Simulation summary

Within r²SCAN+rVV10, RbK2U2S7 [Cmcm] is found to have a nearest-neighbour bond length d(U–S) of 2.43 Å, a nearest-neighbour bond length d(K–S) of 3.14 Å and a nearest-neighbour bond length d(Rb–S) of 3.61 Å.